Calculated properties

Q: What does DFT (PBE) give for defect chalcopyrite CdIn₂Se₄?
A: The bulk modulus is 24 GPa.

Q: What does MACE-MPA-0 (machine-learned potential) give for Cs₂Cd₂I₅Br in I4/mmm?
A: The bulk modulus is 20 GPa.

Q: What does PET-OMAD-S (machine-learned potential) give for In₃Ga₃Al₄Sb₁₀ in Pm?
A: The bulk modulus is 47 GPa.

Task: estimate the DFT (PBE) result for Al₄AsPS₃ in P6̄m2.
Answer: bulk modulus 75 GPa

Q: What does DFT (PBE) give for 3C-SiC?
A: The bulk modulus is 214 GPa.
Measurements on it find a bulk modulus of 220 GPa (β).

Task: estimate the DFT (r2SCAN) result for B2 LiMg in Pm-3m.
Answer: bulk modulus 27 GPa

Task: estimate the DFT (PBE) result for TaNb in Pm-3m.
Answer: bulk modulus 183 GPa

Q: What does DFT (PBEsol) give for Pb₄SeS₃ in Pm3̄m?
A: The bulk modulus is 55 GPa.

Task: estimate the DFT (PBEsol) result for PbSi3C4 in P3m1.
Answer: bulk modulus 179 GPa

Task: estimate the DFT (PBE) result for Mg₂CdZnO₄ in R3m.
Answer: bulk modulus 147 GPa

Q: What does MACE-MPA-0 (machine-learned potential) give for Ba₂CaPbGe₄O₁₂ in I4/mmm?
A: The bulk modulus is 158 GPa.

Task: estimate the DFT (PBEsol) result for Nb₅C₂N₃ in P6̄m2.
Answer: bulk modulus 314 GPa

Task: estimate the PBE+U result for cubic Ag₂O.
Answer: bulk modulus 74 GPa

Task: estimate the EAM (force field) result for PtNiCu₂ in Pmm2.
Answer: bulk modulus 170 GPa

Q: What does PET-OMat-S+D3(BJ) (machine-learned potential) give for W₂MoS₃Se₃ in Cm?
A: The bulk modulus is 57 GPa.

Q: What does PET-OMat-S (machine-learned potential) give for Cu₆GaSn in P6̄m2?
A: The bulk modulus is 113 GPa.